* ScGa2AlN4 [Amm2], +0.75% uniaxial strain along [100]: r²SCAN maximum first-shell bond length around scandium 2.070 Å, mean transverse normal strain -0.207 %
* HgTl2PbBr4 [C2/m, No. 12]: GGA-PBEsol bulk modulus B 18 GPa
* zinc germanium arsenide [R3m, No. 160]: r²SCAN density of states within about 0.2 eV of the Fermi energy 0.126 states/eV per atom, E − E(I-42d) 71.39 meV/atom
* TaWSe2Te2 [P3m1, No. 156], -1% biaxial strain in the (0001) plane: r2SCAN+rVV10 lattice strain perpendicular to the (0001) planes 0.366 %
* GePTe3 [R-3]: rVV10 lowest q = 0 optical phonon frequency ν_opt (minus sign if imaginary) 36.34 cm⁻¹
* CsRbLiAlH6 [P3m1, No. 156]: GGA-PBEsol εs 8.0
* ordered Cs1.5Rb0.5AuP [Pm, No. 6]: HSE06 lowest q = 0 optical phonon frequency ν_opt (minus sign if imaginary) 22.85 cm⁻¹
* PdP2O6 [Pmna, No. 53], +1.5% uniaxial strain along [100]: r²SCAN (remark: without LO-TO splitting) ω_max(Γ) 1193 cm⁻¹